DFT results

formula & space group & system & method & remark & result & experiment \\
\hline
tetragonal Co1 Fe4 Zr5 & P4/mmm & (110) slab, t$_{film}$ = 8.9 Å & hybrid DFT (HSE06) & - & density of electronic states g(E) within roughly 0.2 eV on either side of the Fermi level 0.450 states/eV per atom; DOS spin polarization near E$_{F}$ -1.57 %; largest atomic spin magnetic moment 2.743 μB & - \\
triclinic ordered In$_{0.5}$Ga$_{2}$Al$_{0.5}$AsN$_{2}$ & P1 & - & PET-MAD-S 1.6 (machine-learned potential) & - & polycrystalline shear wave velocity 3.398 km s⁻¹; Debye temperature (elastic) 459.0 K & - \\
MnAl & Pm-3m & Li substituting for Mn, 1 in 16 & hybrid DFT (HSE06) & - & density of electronic states g(E) within roughly 0.4 eV on either side of the Fermi level 0.285 states/eV per atom; DOS spin polarization near E$_{F}$ -45.81 %; total magnetic moment per cell 55.14 μB; largest atomic spin magnetic moment 4.014 μB & - \\
Cd5S4Te & I-4m2 & - & hybrid DFT (HSE06) & - & calculated maximum gap around the Fermi energy 1.319 eV; calculated energy gap between occupied and unoccupied states 1.319 eV & CdS0.8Te0.2 (alloy, wurtzite, P63mc): optical gap 2.0 eV (film, direct allowed transition, optical transmission) \\
orthorhombic ordered InP$_{0.75}$As$_{0.25}$ & I2$_{1}$2$_{1}$2$_{1}$ & neutral missing In atom (next to 1 As and 3 P), 32-atom simulation cell & DFT (r2SCAN) & - & mean outward relaxation of the nearest neighbours around the defect -0.162 Å; maximum atomic displacement in the host lattice 0.305 Å & - \\
Ni2B & I4/mcm & - & HSEsol & - & density of electronic states g(E) within roughly 0.4 eV on either side of the Fermi level 0.369 states/eV per atom & - \\
tetragonal Hf4 In1 Sn1 & P4/mcc & - & DFT (r2SCAN) & - & lattice parameter a 6.922 Å; lattice parameter c 5.556 Å; density 11.82 g cm⁻³; average nearest-neighbor distance ⟨d$_{NN}$⟩ 2.868 Å; smallest interatomic separation 2.778 Å & - \\
hexagonal N2 W1 Zn1 & P6$_{3}$mc & Ta on the W site, site fraction 1/8 & DFT (PBEsol) & - & density of electronic states g(E) within roughly 0.4 eV on either side of the Fermi level 0.083 states/eV per atom & - \\
monoclinic C7 Ta6 W1 & C2/m & (001) slab, t$_{film}$ = 13.9 Å & DFT (PBEsol) & - & workfunction 4.01 eV & - \\
tetragonal Ir1 O4 Rb3 & I4/mmm & - & DFT (LDA) & - & calculated maximum gap around the Fermi energy 2.300 eV; calculated energy gap between occupied and unoccupied states 0.000 eV & - \\
monoclinic ordered Sn$_{0.25}$Ge$_{0.75}$O$_{2}$ & C2 & In on the Ge site (site 2 of 2), site fraction 1/6 & PBEsol+D3(BJ) & doubtful: it includes the strain energy of another functional's geometry & ΔE$_{sub}$ 3.35 eV & - \\
B2 C1 Rh2 Y1 & - & (100) film, thickness ≈ 8 Å & SG4 & - & density of electronic states g(E) within roughly 0.2 eV on either side of the Fermi level 0.355 states/eV per atom & - \\
hexagonal Ga1 N2 Ni1 Ti4 & P-6m2 & In on the Ga site, site fraction 1/4 & DFT (PBEsol) & - & density of electronic states g(E) within roughly 0.4 eV on either side of the Fermi level 0.634 states/eV per atom & - \\
tetragonal Ge2 La1 Ru2 & I4/mmm & (100) slab, t$_{film}$ = 4.3 Å & HSE12s & - & calculated VBM–CBM gap 0.00 eV & - \\
orthorhombic C1 Ge3 Si4 & Pmm2 & neutral Si-on-Ge antisite (site 2 of 2), 32-atom cell, chemical potentials of the pure elements & DFT (r2SCAN) & - & formation energy -0.02 eV & - \\
monoclinic Ga2 S1 Se1 Te1 & Cm & (010) slab, t$_{film}$ = 7.8 Å & hybrid DFT (HSE06) & - & surface energy 0.25 J m-2 & - \\
orthorhombic Ge1 In3 Sr2 Zn4 & C222 & Hg on the Zn site (site 2 of 3), site fraction 1/12 & r2SCAN+SOC & - & ΔE$_{sub}$ -0.17 eV & - \\
monoclinic S3 Sc2 & C2/c & neutral missing Sc atom (site 2 of 2), Sc-rich limit, 30-atom supercell & WC & doubtful: it includes the strain energy of another functional's geometry & formation energy 8.54 eV & - \\
tetragonal Cu2 Ni1 Pt1 & I4/mmm & Mn on the Ni site, site fraction 1/8 & DFT (r2SCAN) & doubtful & ΔE$_{sub}$ -1.25 eV & - \\
cubic Ag1 Au1 Ga1 Sc1 & F-43m & - & hybrid DFT (HSE06) & - & density of electronic states g(E) within roughly 0.2 eV on either side of the Fermi level 0.283 states/eV per atom; average band velocity magnitude at E$_{F}$ 7.853 10⁵ m/s & - \\
rhombohedral Cr2 N1 Rh1 & R3m & (11-20) slab, t$_{film}$ = 6.7 Å & r2SCAN+rVV10 & - & workfunction 4.11 eV & - \\
K2BeO2 & P21/c & (010) surface, 5.7 Å film & HSEsol & - & conduction band minimum below the vacuum level 0.55 eV & - \\
monoclinic ordered CdSe$_{0.125}$S$_{0.125}$Te$_{0.75}$ & Pm & - & Stillinger-Weber (force field) & - & Hill shear modulus 22.54 GPa; Hill Young's modulus E$_{H}$ 58.10 GPa; largest normal-mode wavenumber at the simulation cell's Brillouin-zone center 329.6 cm^-1; mixing energy relative to Cd$_{4}$STe$_{3}$ and Cd$_{4}$SeTe$_{3}$ in the R3m structure -0.379 meV per atom; Poisson's ratio (Voigt–Reuss–Hill average) 0.289; longitudinal wave velocity of the polycrystalline aggregate 3.627 km s⁻¹ & - \\
tetragonal Au5 Pt4 & I4/mmm & - & r2SCAN+rVV10+SOC & - & density of electronic states g(E) within roughly 0.4 eV on either side of the Fermi level 0.679 states/eV per atom & - \\
tetragonal Sc1 Zn2 Zr1 & P4/mmm & - & HSEsol+SOC & - & calculated VBM–CBM gap 0.00 eV & - \\
Mo1 S3 Se1 V1 & - & I on the S site (site 2 of 3) in a sheet, 8.33% I-doped & hybrid DFT (HSE06) & - & density of electronic states g(E) within roughly 0.4 eV on either side of the Fermi level 0.267 states/eV per atom & - \\
EuH2 & Pnma & (010) surface, 3.6 Å film & DFT (PBEsol) & - & surface energy 0.76 J m-2 & - \\
monoclinic Pd1 Te6 V2 & C2/m & - & HSE06+D3(BJ) & doubtful: it includes the strain energy of another functional's geometry & ΔH$_{f}$ -0.45 eV/atom & - \\
triclinic Hf1 In4 O12 Sn2 & P1 & - & MVS & - & effective mass of electrons 0.26 m_0 & - \\
Ge2STe & Cc & neutral Te interstitial, 32-atom cell, from the pure elements & DFT (PBEsol) & - & formation energy 1.64 eV & - \\
orthorhombic At1 Br3 & Cmc2$_{1}$ & - & DFT (LDA) & - & atomic volume 33.1 Å3/atom & - \\
tetragonal ordered Cs$_{0.25}$Rb$_{0.25}$K$_{0.5}$SrBi & I4mm & - & DFT (r2SCAN) & - & atomic volume 47.8 Å3/atom & - \\